DFT results

Compound, Symmetry, Case, Method, Remark, Result
PdSn, P6/mmm, -, SCAN+rVV10, doubtful, D(E) averaged from about 0.2 eV below to about 0.2 eV above EF 0.549 states/eV per atom
XeC2O4F2, C2/m, under an applied pressure of 1 GPa, HSE06+D3(BJ), -, average volume per atom 16.4 Å³ per atom
ordered Mg0.5Cd0.5S0.5Se0.25Te0.25, Amm2, -, r2SCAN, -, hole effective mass (harmonic mean over directions) 0.467 m_e
TiPd2Ag4, C2/m, -, WC, -, D(E) averaged from about 0.2 eV below to about 0.2 eV above EF 0.476 states/eV per atom
Cd5OSe4, I-4m2, -, MACE-MPA-0 (machine-learned potential), -, single-crystal elastic constant C44 17.25 GPa; VRH Poisson's ratio 0.372; longitudinal wave velocity of the polycrystalline aggregate 3.363 km s⁻¹; transverse sound velocity vt of the polycrystalline aggregate 1.520 km s⁻¹; θD^el 170.6 K
β-cesium lead bromide, -, +1.2% isotropic strain within the (001) plane, PBEsol, -, electron effective mass m* 0.21 m_e
chromium disulfide, P-3m1, -, LDA, -, D(E) averaged from about 0.2 eV below to about 0.2 eV above EF 0.744 states/eV per atom; average vF 2.448 10⁵ m/s; DOS spin polarization near EF 84.02 %; largest local magnetic moment (spin contribution) 2.114 μB
Mg5ZnS2Te4, P3m1, -, SOGGA, without LO-TO splitting, ω_max(Γ) 371 cm-1
SrSbAsO6, P-31m, -, SevenNet-l3i5 (machine-learned potential), -, Hill-averaged shear modulus GH 47.21 GPa; VRH-averaged elastic modulus E 121.7 GPa; highest Γ-point phonon frequency of the simulation cell 697.1 cm-1; total-energy difference E − E(ordered P312) 23.28 meV per atom; VRH Poisson's ratio 0.289; longitudinal wave velocity of the polycrystalline aggregate 5.636 km s⁻¹
CrBiTe2, R-3m, under an applied pressure of 3 GPa, PBEsol, doubtful: a reported test of magnetic order or of stability may not show what is said of it, largest local magnetic moment (spin contribution) 2.656 μB
BeZnTe2, Cm, -, HSE06, -, theoretical band gap 2.53 eV
Ag2AlH5, P4/mmm, -, PBEsol, -, min. optical phonon freq. at Γ (imag. as negative) -1240 cm-1